First-principles data

Calculations on interstitial H near the Si3N4/Si(001) interface (1.3 Å into the amorphous Si3N4 from interface 2, bonded to 1 N at charge +1, bonded to 1 Si at charge -1) with DFT-HSE06 (remark: one site in one model; one charge is only metastable; a lower state of another sort isn't counted; the defect moves or rebonds away from this site; this method missed its lab check) yield a thermodynamic transition level ε(+1/0) relative to the Si valence band maximum of 2.78 eV, an E_c − E(+1/0), Si of -1.65 eV, a thermodynamic charge-state transition energy (+1/0) measured from the valence band top of amorphous Si3N4 of 4.24 eV and a trap depth below the conduction band of amorphous Si3N4, +1/0 transition of 0.20 eV.

Calculations on the reaction chain-C6* → CCCC* + C2* on Ru(0001) (chain-C6: a chain of bare carbon atoms) with RPBE//rev-vdW-DF2 yield an energy barrier for the surface reaction from the adsorbed initial state of 1.33 eV.

With transition-state theory on ωB97M-V//r²SCAN+rVV10, we obtain for the reaction O-Sn(NMe2)3* + OH → O-Sn(NMe2)2(NMeCH2)* + H2O (hydrogen abstraction by a radical; following O-H* + Sn(NMe2)4 → O-Sn(NMe2)3* + HNMe2; the grafted Sn is bonded to one O of the surface) on low-cristobalite SiO2(101) with 4.9 single silanol groups per square nanometre (1.63 nm² cell) (remark: not checked against measurements; depends on whether the radical takes a hydrogen bond; the products lie above the transition state; the surface has already gained unpaired spins) a log10 of the surface reaction rate constant in s⁻¹, starting from the adsorbed state, at 100 °C of 3.0, a log10 of the surface reaction rate constant in s⁻¹, starting from the adsorbed state, at 200 °C of 4.9, a log10 of the surface reaction rate constant in s⁻¹, starting from the adsorbed state, at 300 °C of 6.2 and a log10 of the surface reaction rate constant in s⁻¹, starting from the adsorbed state, at 400 °C of 7.1.

With DFT-r2SCAN, we obtain for Si at the Σ3 (112)[1-10] symmetric tilt grain boundary in bcc Mo (substituting for Mo 1.4 Å from the boundary plane, one solute atom per 0.73 nm²) (remark: this method missed its lab check) a solute binding energy relative to a substitutional site in bulk Mo, negative if bound of -0.19 eV.

With rev-vdW-DF2, we obtain for SiMeCl3 adsorbed on bare TiN(100) (coverage 0.86 per nm², intact) (remark: at best metastable, as a reacted form is lower in r2SCAN+rVV10) a shortest bond length between an Cl atom of the adsorbate and an Ti atom of the surface of 2.53 Å.

Calculations on gaseous SiEt(NMe2) (name: (dimethylamido)(ethyl)silicon) with CCSD(T)//ωB97X-D3(BJ) (remark: not checked against measurements; more diffuse functions might bind the anion more; the ion is at best metastable) yield an adiabatic electron affinity of -0.08 eV and an anion vertical electron detachment energy (VEDE) of 0.24 eV.

With PBEsol on HSE06 geometries, we obtain for the complex formed by interstitial N and interstitial C (N_i–C_i) in diamond cubic Si (Fd-3m) (charge 0, spin 1/2, about Cs symmetry, nucleus: Si with 4 Si at 2.33 to 2.36 Å, 5.14 Å from the atom with the most spin, mean of 2 alike) a N↑ − N↓ in the atom's Voronoi cell of 0.016 electrons.

With r²SCAN+rVV10, we obtain for the reaction O-H* + O-Zr(NMe2)3* → (O)2Zr(NMe2)2* + HNMe2 (later ligand exchange; following O-H* + Zr(NMe2)4 → O-Zr(NMe2)3* + HNMe2; the grafted Zr is bonded to one O and one OH of the surface) on amorphous InGaZnO4 with 6.9 OH groups per square nanometer (1.16 nm² cell) (remark: this method missed its lab check on barriers; a lower path may exist; may be largely strain; one patch of a glass that a learned potential made; the saddle may be that of another motion) a ΔE‡ (from an intermediate) of 0.03 eV.

Calculations on the (213) surface of Al3Ti (I4/mmm) (outer planes as cut: Al/Al/Al/Ti at depths of 0.0/0.4/0.7/1.1 Å, axes: 3.8 × 3.8 × 8.6 Å) with optB88-vdW//rev-vdW-DF2 (remark: not checked against measurements) yield a γ_surf (at mid-range chemical potentials) of 1.63 J/m^2.

Calculations on gaseous AlF(NH2)⁻ (singlet, anion of: amidofluoroaluminium) with ωB97X-D3(BJ) yield a d(Al–F) of 1.745 Å, a d(Al–N) of 1.851 Å and a ∠F–Al–N of 99 degrees.

Calculations on an O atom (bonded to 3 Ga; 3.30 Å from the defect) at an O vacancy (charge 0; the missing O was bonded to 3 Ga; nearest metals Ga at 1.3 Å, Ga at 1.7 Å, Ga at 3.0 Å, Ga at 3.2 Å and Ga at 3.3 Å) in glassy Ga2O3 with DFT-r2SCAN (remark: such values missed their lab check; a learned potential made the glass; includes a lasting rearrangement of the glass) yield a ¹⁷O QCC (C_Q) of 4.93 MHz and an EFG asymmetry parameter η of 0.64.

Calculations on the asymmetric 52.2° grain boundary (3 -4 0)/(2 -11 10) (Σ75) in bcc Nb with DFT-r2SCAN (remark: not checked against measurements; may depend on the cell's size) yield an interfacial energy of the grain boundary of 1 J/m^2.

Calculations on solid Ga2(dmae)2(Me)4 (molecular crystal, space group Pna21, hypothetical packing copied from the In analogue) with rev-vdW-DF2 yield a mean bond length ⟨d(Ga–O)⟩ of 2.030 Å, a mean bond length ⟨d(Ga–C)⟩ of 1.984 Å, a mean bond length ⟨d(Ga–N)⟩ of 2.443 Å, a closest intermolecular H···H contact of 2.26 Å, a shortest intermolecular C···H distance of 2.88 Å and a closest intermolecular C···C contact of 3.67 Å.

Calculations on an O atom (of a hydroxyl; neighbours Zn at 1.93 Å (which has 4 O), Zn at 1.98 Å (4 O); H at 0.980 Å; 0.98 Å from the defect) at interstitial H (charge -1; as a hydroxyl; nearest metals Zn at 2.4 Å, Zn at 2.5 Å, Zn at 2.6 Å, Ga at 2.6 Å and Zn at 3.0 Å) in amorphous InGaZnO_x (In/Ga/Zn molar ratio 1/3/6) with HSE06 ΔSCF on r²SCAN geometries (remark: a learned potential made the glass; metals trap two of the electrons, and in HSE06 such forms are almost never as stable as charge +1; includes a lasting rearrangement of the glass; without the cell's charged background, about 0.2 eV higher per unit of positive charge) yield an O 1s binding energy relative to the average for oxygen in the defect-free film of 0.89 eV.

Calculations on the reaction CH2CHC* → CHCHC* + H* on Si-terminated HfSi(210) (axes b < c < a) with rev-vdW-DF2 (remark: this method missed its lab check) yield an energy barrier for the surface reaction from the adsorbed initial state of 1.02 eV.

Calculations on the reaction Ti(N(CH3)2)2Cl2* → Ti(N(CH3)2)Cl2* + N(CH3)2* on Si-terminated C54-TiSi2(111) with rev-vdW-DF2 (remark: this method puts whole depositions too far uphill) yield a ΔE_r (each adsorbed species calculated separately) of -0.03 eV.

Calculations on I atom transfer from adsorbed SiBrI to the Si-terminated NbSi2(10-12) surface, leaving SiBr* with rev-vdW-DF2 (remark: not checked against measurements) yield a ΔE_r (each adsorbed species calculated separately) of -1.00 eV.

With DFT-HSE06, we obtain for a Si dangling bond (backed by three Si, a centre of the Pb family) near the interface of SiO2 on (111) silicon (model 2) (1.6 Å into the Si from interface 1) (remark: one site in one model; this method failed its lab check) a thermodynamic transition level ε(+1/0) relative to the Si valence band maximum of 0.06 eV, an E_c − E(+1/0), Si of 1.06 eV, a thermodynamic charge-state transition energy (+1/0) measured from the valence band top of amorphous SiO2 of 3.86 eV, a trap depth below the conduction band of amorphous SiO2, +1/0 transition of 3.61 eV, a thermodynamic transition level ε(0/-1) relative to the Si valence band maximum of 0.94 eV and an E_c − E(0/-1), Si of 0.19 eV.

With PBEsol on rescaled r²SCAN geometries, we obtain for a free-standing 0.76 nm diameter [110] nanowire of Cu (Fm-3m) (10 atoms per repeat) (remark: this method missed its lab check on elements' work functions) a work function of 4.63 eV.

With rev-vdW-DF2//r²SCAN+rVV10, we obtain for the reaction Cl(g) → Cl(surface) on initially clean Ni(111) after adsorption of 14.4 Cl atoms per nm² (0.62 nm² cell) (remark: r2SCAN+rVV10 missed its lab check; a rebuilt layer, which a real surface needn't reach; its electronic state is in doubt) an average reaction energy from zero to this coverage of -2.75 eV.

With r²SCAN+rVV10//rev-vdW-DF2, we obtain for the reaction NHCH2CH2N* → NCH2CH2N* + H* on Al/Ni-terminated NiAl(110) (remark: the same calculation in rev-vdW-DF2 missed its lab check) an energy barrier for the surface reaction from the adsorbed initial state of 1.06 eV.

With DFT-r2SCAN, we obtain for a regular O atom near the interface of amorphous HfO2 on amorphous In2O3 (2.4 Å into the amorphous In2O3 from interface 1, total charge +1, reaction: O-H → H on another O, sought towards the channel's middle) (remark: one path at one site in one model; not checked against measurements) a forward activation energy of 0.27 eV, a reverse energy barrier of 1.49 eV and a ΔE = E_final − E_initial of -1.22 eV.

With DFT-r2SCAN, we obtain for interstitial Si (Si_i) in c-BP a QTAIM charge of the Si atom with the defect in the +2 charge state of 1.63 e and a QTAIM charge of the Si atom with the defect in the 0 charge state of 1.64 e.

With scalar-relativistic Hartree-Fock, we obtain for the tin–lutetium neutral-atom pair in isolation (lowest electronic state found, relative to the separate atoms) (remark: not checked against measurements) a pair potential V(r) at r = 0.9 Å of 426.4 eV, a pair potential V(r) at r = 1 Å of 271.1 eV, a pair potential V(r) at r = 1.1 Å of 178.3 eV, a pair potential V(r) at r = 1.2 Å of 119.5 eV, a pair potential V(r) at r = 1.3 Å of 80.79 eV and a pair potential V(r) at r = 1.4 Å of 54.80 eV.

Calculations on the CF4/Ir(111) adsorption system with rev-vdW-DF2 (remark: this method missed its lab check) yield a ΔE_ads (negative for stable adsorption) of -0.16 eV and a ΔE_f (vs. HF(g), CH4(g), H2(g)) of 2.35 eV.

With ωB97M-V//PBE0-D3(BJ), we obtain for the gas-phase reaction ZnH(SiH3) → Zn + SiH4 (remark: not checked against measurements; spin-contaminated) a Δ‡H at 298 K (one step) of 271.7 kJ/mol, a one-step activation free energy at 298 K and 1 bar of 269 kJ/mol, a one-step activation free energy at 500 K and 1 bar of 267 kJ/mol and a one-step activation free energy at 700 K and 1 bar of 266 kJ/mol.

Calculations on N(CH3)2 adlayer on Si-terminated Mo3Si(110) (1.35 nm² cell) with rev-vdW-DF2 yield a work function for an areal density of 3.0 adsorbates per nm² of 3.42 eV, an average net Bader charge on each adsorbate at 3.0 nm^-2 of -0.72 e, a work function for an areal density of 3.7 adsorbates per nm² of 3.42 eV, an average net Bader charge on each adsorbate at 3.7 nm^-2 of -0.72 e, a work function for an areal density of 4.4 adsorbates per nm² of 3.40 eV and an average net Bader charge on each adsorbate at 4.4 nm^-2 of -0.72 e.

Calculations on the reaction O-H* + Hf(MeCp)2Me(OMe) → O-Hf(MeCp)2(OMe)* + CH4 (Hf(MeCp)2Me(OMe) = methoxo(methyl)bis(methylcyclopentadienyl)hafnium) at a full inhibitor layer of aniline (bound by aniline + OH* → C6H6N* + H2O; 4.2 per nm²) on amorphous HfO2 surface bearing 6.7 OH groups per nm² (1.19 nm² cell, gas at 10 Pa) with transition-state theory on r²SCAN+rVV10 (remark: not checked against measurements; a surface atom is drawn up, over an unknown barrier; from a constrained structure, not a true saddle; one patch of a glass that a learned potential made; the final products' energy is unknown; with estimated vibrations) yield a log10 of the net rate per site in s⁻¹ at 150 °C, ignoring competing reactions of -39.4, a log10 of the net rate per site in s⁻¹ at 250 °C, ignoring competing reactions of -32.8 and a log10 of the net rate per site in s⁻¹ at 350 °C, ignoring competing reactions of -28.3.

With r²SCAN on r²SCAN+rVV10 geometries, we obtain for a Cl atom (in ClMoO2; bonded to Mo) of the adsorbed product of the step O-H* + MoO2Cl2 → O-MoO2Cl* + HCl on Si0.5Ge0.5(100), with OH on each dimer's Si and H on its Ge, on alternate sides of the row (coverage 0.82 per nm²) (remark: one random arrangement of the alloy; the product may have lower forms) a Bader effective charge of chlorine in the ground state of -0.48 e.

Calculations on the reaction SiH2I2 → SiHI* + H* + I* (in which further bonds part too) on bare W(110) (1.13 nm² cell) with RPBE//r²SCAN+rVV10 (remark: not checked against measurements; other bonds change too) yield a reaction energy with the products still adsorbed, referenced to the separated reactants of -3.66 eV.

With scalar-relativistic MP2, we obtain for the fluorine–tellurium neutral-atom pair in isolation (lowest electronic state found, head-on collision, by centre-of-mass energy) (remark: not checked against measurements) a minimum approach distance at an energy of 1 eV of 1.489 Å, a minimum approach distance at an energy of 3 eV of 1.437 Å, a minimum approach distance at an energy of 10 eV of 1.322 Å, a minimum approach distance at an energy of 30 eV of 1.162 Å, a minimum approach distance at an energy of 100 eV of 0.944 Å and a minimum approach distance at an energy of 300 eV of 0.710 Å.

Calculations on Mg on Al's site next to interstitial H in wurtzite AlN (P63mc) (in its lowest form at each charge) with HSEsol (remark: not checked against measurements) yield a lowest eigenvalue of the elastic dipole tensor in charge state +1, with the Fermi level at the VBM (positive for lattice expansion) of 6.1 eV, a P_2 (principal elastic dipole components ordered P_1 ≤ P_2 ≤ P_3, positive = expansive), q = +1, E_F = E_VBM of 10.1 eV and a largest principal value of the elastic dipole tensor in charge state +1 with the Fermi level at the VBM (positive for lattice expansion) of 12.1 eV.